Computed values

crystal, space group, system, theory, remark, result
Cs2MgH2F2, "I4/mmm, no. 139", +1.5% uniaxial strain along [001], PET-MAD-S 1.6 (machine-learned potential), -, E(ε) − E(0) 0.360 meV/atom; applied uniaxial stress (σ > 0 for tension) 0.406 GPa
GaAlAsSb, "R3m, no. 160", +1.6% biaxial strain in the (0001) plane, PBE+D4, -, E(ε) − E(0) 5.106 meV/atom; direction-averaged in-plane stress σip (positive for tension) 1.913 GPa
Ti4CN, "I-4m2, no. 119", +1% uniaxial strain along [100], PET-MAD-S 1.6 (machine-learned potential), -, E(ε) − E(0) 1.223 meV/atom; applied uniaxial stress (σ > 0 for tension) 3.150 GPa
YScNb2O8, "P1, no. 1", -1% uniaxial strain along [010], MACE-MPA-0 (machine-learned potential), -, E(ε) − E(0) 0.702 meV/atom; applied uniaxial stress (σ > 0 for tension) -1.873 GPa
layered Li2MnO3, -, -1.5% uniaxial strain along [100], MACE-MPA-0 (machine-learned potential), not the ground state, E(ε) − E(0) 1.488 meV/atom; applied uniaxial stress (σ > 0 for tension) -3.680 GPa
rock-salt ZrN, "Fm-3m, no. 225", +2.4% biaxial strain in the (001) plane, PET-MAD-S 1.6 (machine-learned potential), -, E(ε) − E(0) 21.39 meV/atom; direction-averaged in-plane stress σip (positive for tension) 11.14 GPa
NiAlF5, "C2/m, no. 12", -1.6% biaxial strain in the (001) plane, CHGNet 0.3.0 (machine-learned potential), -, E(ε) − E(0) 4.396 meV/atom; direction-averaged in-plane stress σip (positive for tension) -4.009 GPa
Ge2CO2, "I-4m2, no. 119", +0.5% biaxial strain in the (001) plane, LDA, -, E(ε) − E(0) 0.494 meV/atom; direction-averaged in-plane stress σip (positive for tension) 1.431 GPa